Simulation summary

r2SCAN+rVV10 predicts that Cd4FeOSe4 (space group I-4) (remark: doubtful: it includes the strain energy of another functional's geometry) has a formation energy of -0.7 eV/atom.
HSE06 predicts that ReZnF6 (space group R-3) (remark: doubtful) has a calculated widest gap near the Fermi level of 3.953 eV.
WC predicts that GaInTe3(100) surface (space group C2) (19.1 Å film) (remark: doubtful: the cell's symmetry or starting geometry may have kept it from a lower structure) has an ionization potential of 5.0 eV.
r2SCAN+SOC gives Pd5Ir(11-20) surface (space group P-6m2) (8.2 Å film) a calculated band gap of 0.0 eV.
HSE06 predicts that Al-site Ge (next to 4 P) in Al2In3NP4 (space group Cm) (1 in 6) has a calculated widest gap near the Fermi level of 0.228 eV and a calculated gap between filled and empty levels of 0.000 eV.
TM gives strontium titanate(010) surface (space group P21/m) (7.7 Å film) (remark: doubtful: it includes the strain energy of another functional's geometry) a surface energy of 0.9 J/m2.
HSE06 gives the (001) surface of tetragonal YNbO4 (space group I41/a) (5.4 Å film) an electron affinity of 2.4 eV.
PBEsol predicts that CuPd2Zr (space group I4/mmm) has a formation energy of -0.6 eV/atom.
r2SCAN gives Be substituting for Si in β-MoSi2 (space group P6222) (1 in 18) a substitution energy of -0.1 eV.
HSE06 gives a neutral Au-site vacancy in Bi2Au3KRb2 (space group R-3m) (32-atom cell, from the pure elements) (remark: doubtful: it includes the strain energy of another functional's geometry) a formation energy of 1.0 eV.
r2SCAN gives a neutral N-site vacancy (site 2 of 5) in NbTi3ZrN5 (space group R3m) (40-atom cell) a mean outward shift of the defect site's first shell of neighbours of 0.045 Å and a largest shift of a host atom of 0.111 Å.
r2SCAN+SOC predicts that In3Ir(110) surface (space group Pnma) (5.5 Å film) has a density of states within about 0.2 eV of the Fermi level of 0.379 states/eV per atom.
PBEsol predicts that the (11-20) surface of Mo2O3 (space group R-3c) (9.3 Å film) has a work function of 4.2 eV.
LDA gives Al2AgNaSe4 (space group I-4) a hole mass (harmonic mean over directions) of 1.311 m_e, a shear modulus (Hill average) of 10.92 GPa, a Young's modulus (Hill average) of 30.58 GPa, a highest zone-centre vibration of the computed cell of 379.7 cm⁻¹, a Poisson's ratio (Hill average) of 0.401 and a longitudinal speed of sound in a polycrystal of 3.929 km/s.
HSE06 predicts that ZnMnF4 (space group P21/c) (remark: not the ground state) has a lattice constant a of 5.794 Å, a lattice constant b of 4.843 Å, a lattice constant c of 5.798 Å, a density of 4.322 g/cm³, a mean distance to the nearest neighbour of 2.057 Å and a β of the conventional cell of 112.0 °.
r2SCAN gives GaSrSi(11-20) surface (space group P-6m2) (16.6 Å film) a surface energy of 0.8 J/m2.